Crystal  System  Functional  Remark  Result
reaction MoH2(EtCp)2* → MoH2(cyclo[C(CH2CH2)CHCHCHCH])(EtCp)* + H* on Mo(110) precovered with 1.7 (EtCp) per nm²  in-plane cell area 1.75 nm²  harmonic transition-state theory on r2SCAN+rVV10//rev-vdW-DF2  the same calculation in rev-vdW-DF2 missed its lab check on clean surfaces' barriers; may be too fast, as any rise to the separated fragments isn't counted  decadic logarithm of the reactive sticking coefficient at 300 °C in the absence of blocking by the layer 0.0
the reaction HCl* → Cl* + H* on Ru(0001) precovered with 6.9 Cl per nm²  1.02 nm² cell  harmonic transition-state theory on r2SCAN+rVV10//rev-vdW-DF2  the same calculation in rev-vdW-DF2 missed its lab check on clean surfaces' barriers; any barrier to entering the layer is left out; the saddle is mainly another motion than the bond's breaking  decadic logarithm of the reactive sticking coefficient at 300 °C in the absence of blocking by the layer -1.2
reaction Ir(hfac)(CO)$_{2}$* → Ir(hfac)(CO)* + CO* on Ir(211) precovered with 4.4 Al per nm²  1.82 nm² cell, hfac: hexafluoroacetylacetonate  harmonic transition-state theory on r2SCAN+rVV10//rev-vdW-DF2  the same calculation in rev-vdW-DF2 missed its lab check on clean surfaces' barriers; may be too fast, as any rise to the separated fragments isn't counted  common logarithm of the reaction probability per molecule striking the surface from the gas at 300 °C 0.0
dissociation of adsorbed CH$_{3}$OH into adsorbed CH$_{3}$O and H on Rh(111) at an EtCp precoverage of 1.9 nm⁻²  in-plane cell area 1.57 nm²  harmonic transition-state theory on RPBE//rev-vdW-DF2  any barrier to entering the layer is left out  decadic logarithm of the reactive sticking coefficient at 300 °C in the absence of blocking by the layer -12.2
Al(C$_{2}$H$_{5}$)$_{3}$* → Al(C$_{2}$H$_{5}$)$_{2}$* + C$_{2}$H$_{5}$* on Ta-precovered, Al-terminated Al$_{3}$Ta(110) (17.9 Ta/nm²)  in-plane cell area 1.4 nm²  harmonic transition-state theory on r2SCAN+rVV10//rev-vdW-DF2  the same calculation in rev-vdW-DF2 missed its lab check on clean surfaces' barriers; no saddle, as the path falls straight to the products; may be too fast, as any rise to the separated fragments isn't counted  common logarithm of the reaction probability per molecule striking the surface from the gas at 300 °C 0.0